F-covered α-cristobalite SiO2(101), 4.9 F per nm², etch step (*O)2SiF2 + H(g) → (*O)SiHF2 + *O• (H• breaking the Si-O back bond, from the Si side; once the site has reacted with 1 HF), periodic surface cell, 1.63 nm² in area
functional: transition-state theory on HSE06-D3(BJ)//r2SCAN+rVV10 with a CCSD(T) cluster correction
remark: this method missed its lab check on barriers; semilocal DFT tends to lower or remove radicals' barriers
log10 of the reaction rate per free site (s⁻¹) from the gas at 1 Torr and 25 °C: -45.4
log10 of the reaction rate per free site (s⁻¹) from the gas at 1 Torr and 250 °C: -23.7
log10 of the reaction rate per free site (s⁻¹) from the gas at 1 Torr and 600 °C: -12.3

(2×1) Si(100) with H on every dimer atom, one each, etch step (*Ge)(*Si)(*SiH)SiF + HF(g) → (*Si)(*SiH)SiF2 + *GeH (HF breaking the Si-Ge back bond; Ge in place of one of the site's Si neighbours), periodic surface cell, 1.18 nm² in area
functional: transition-state theory on r2SCAN+rVV10
remark: this method missed its lab check on barriers
log10 of the reaction rate per free site (s⁻¹) from the gas at 1 Torr and 25 °C: -14.6
log10 of the reaction rate per free site (s⁻¹) from the gas at 1 Torr and 250 °C: -7.1
log10 of the reaction rate per free site (s⁻¹) from the gas at 1 Torr and 600 °C: -2.9
log10 of the rate constant (s⁻¹) from the adsorbed state at 25 °C: -10.8
log10 of the rate constant (s⁻¹) from the adsorbed state at 250 °C: -0.9
log10 of the rate constant (s⁻¹) from the adsorbed state at 600 °C: 4.3